DFT results

gas-phase dissociative ionization e⁻ + ZrF4(NCMe) → ZrF4⁺ + MeCN + 2 e⁻, NCMe: acetonitrile by PBE0-D3(BJ)//ωB97X-D3(BJ) (remark: not checked against measurements) => thermochemical threshold at 0 K 14.37 eV